NaAgOs2O6 (space group P2/c) | r2SCAN | formation energy per atom: -1.09 eV atom⁻¹
CsNb3Se6 (space group P6322) | r2SCAN | formation energy per atom: -1.18 eV atom⁻¹